Computed values

Crystal, Space group, Case, Method, Remark, Result
SiH2I2 on the Co/Si-terminated (100) surface of CoSi at an initial CH2CHCH2 coverage of 3.4 nm⁻², -, 1.17 nm² cell, rev-vdW-DF2, "this method missed its lab check on clean surfaces; the layer rearranges into a higher form than its reference, and a lower one may exist; it may split as it lands", adsorption energy (negative if bound) -1.50 eV
reaction AlH(Cp)* → Al(Cp)* + H* on Al/Ru-terminated RuAl(110), -, -, rev-vdW-DF2, "this method missed its lab check; an adsorbate's ring lies on the surface, and has nearly left its metal; the top lies below the separated reactants or products", activation barrier from the adsorbed reactant 0.03 eV
Ni3Al, Pm-3m, "S migration by the interstitial mechanism, under 1 bar of S2, as if the solution stayed dilute and no compound formed", r²SCAN + harmonic transition-state theory, "not checked against measurements; run without spin, though r2SCAN would give the crystal moments", log10 of the permeability in atoms/(m s) (100 °C) -15.3; log10 of the permeability in atoms/(m s) (400 °C) -0.5; log10 of the permeability in atoms/(m s) (800 °C) 6.4
reaction Zr(N(CH3)2)2* → Zr(N(CH3)2)* + N(CH3)2* on Al-terminated D023-ZrAl3(110), -, -, optB88-vdW//rev-vdW-DF2, the same calculation in rev-vdW-DF2 missed its lab check; a much lower path may exist; no saddle was found on the path, energy of the proposed path's top above the adsorbed reactant 1.02 eV
bare Mo(110), -, "C atom (in C8H20N2Si; bonded to H, N and C, and to 3 Mo of the surface) of reacted SiH2(NEt2)2 (split into C8H21N2Si (on Mo) and H (on Mo)), coverage 0.65 per nm²", r²SCAN+rVV10, other products may be lower, bond length C-H 1.13 Å; bond length C-N 1.48 Å; bond length C-C 1.53 Å; shortest bond length C-Mo (to the surface) 2.46 Å; longest bond length C-Mo (to the surface) 2.57 Å; height above the adsorbate-free surface's top heavy atom 2.0 Å
the aqueous oxidation of the Si-Si bond of SiH(SiH3)(OH)-SiH3 (a cluster model of silicon) by ClO⁻, -, "3 further explicit waters, etchant at 1 mol/L, one-step oxidation", ωB97M-V/SMD//B3LYP-D4, "this method missed its lab check; only the oxidant's O transfer was searched, and its Cl transfer may be much faster", gas-phase electronic part of the Gibbs energy barrier at 25 °C -96.3 kJ/mol; continuum solvation part of the Gibbs energy barrier at 25 °C 66.1 kJ/mol; zero-point part of the Gibbs energy barrier at 25 °C 10.9 kJ/mol; thermal enthalpy part of the Gibbs energy barrier at 25 °C -2.0 kJ/mol; entropic (-TΔS) part of the Gibbs energy barrier at 25 °C 58.5 kJ/mol
a-InGaZnO (In:Ga:Zn = 2:1:1), -, "Ga atom (neighbours O at 1.81, 1.84 and 1.92 Å; H at 1.57 Å; nearest metal Zn at 3.03 Å; 1.57 Å from the defect) at an O vacancy with one H 2.4 Å away (charge 0; as H on metal; the missing O was bonded to 1 In and 2 Ga; the metals nearest to the vacant site are In at 1.8 Å, In at 2.4 Å, Ga at 2.6 Å, Zn at 3.0 Å and Ga at 3.5 Å)", r²SCAN, a learned potential made the glass; this form is never the stable one in HSE06, net s spin on the atom (in its PAW sphere) 0.002 electrons; net p spin on the atom (in its PAW sphere) 0.005 electrons; net d spin on the atom (in its PAW sphere) 0.002 electrons
Ga-doped tetragonal (P42/nmc) ZrO2 with Ga on 12.5% of cation sites and compensating vacancies on 3.12% of O sites, -, "clamped to the polar phase's (111) plane at 0% biaxial strain, in its own lowest orientation, one quasi-random Zr28Ga4O62 cell", r²SCAN+rVV10, "the tetragonal cell is distorted, and is tetragonal only on average", effective coordination number of Ga 4.3; mean bond length of Ga 1.898 Å; effective coordination number of Zr 6.5; mean bond length of Zr 2.145 Å; effective coordination number of O 3.1; mean bond length of O 2.108 Å
N on O's site near the interface of amorphous Al2O3 on amorphous InGaZn4O7, -, 2.2 Å into the amorphous InGaZn4O7 from interface 1, HSE06, one site in one model; a metastable level; the glass itself may hold the carrier; includes a wider rearrangement of the stack; this method missed its lab check, transition level above valence band of amorphous InGaZn4O7 (+4/+3) 1.79 eV; transition level above valence band of amorphous InGaZn4O7 (+2/+1) 2.05 eV
a free-standing (101) film of 5 cation layers cut from tetragonal (P42/nmc) HfO2, -, "indexed on a 3.6 × 3.6 × 5.2 Å cell, with 1 × (O replaced by 2 Cl) on each face per 45 Å² cell", one-shot HSE06 on r²SCAN+rVV10 orbitals and geometries, not checked against measurements; the bare film is only metastable, "energy change from the bare film (per O replaced by 2 Cl, taking up HCl and giving off H2O, negative if favorable) -2.043 eV; change in ionisation energy from the bare film (from the bulk band edge, mean of both faces) 1.02 eV"
added Be atom in a-Ru50Ti50, -, "relaxed from the largest voids, mean over sites", r²SCAN, this method missed its lab check; a learned potential made the glass; the glass settled further at some sites; single hops understate the barrier to diffusion, barrier of the easiest single hop 0.85 eV
"MFM capacitor at V = 0 (film: Pca21 Hf0.5Zr0.5O2 (001), both electrodes: W (110))", -, "8 cation planes thick, ordered alloy, bcc W strained to fit the film, abrupt single-domain model, polarization counted from cubic fluorite, with Al in place of all the outermost cations and 1/2 O removed for each outermost cation at its top interface, polarized away from the top interface", LDA on r²SCAN+rVV10 geometries, not checked against measurements, shift of the top interface's electron barrier from the stoichiometric interface's 0.81 eV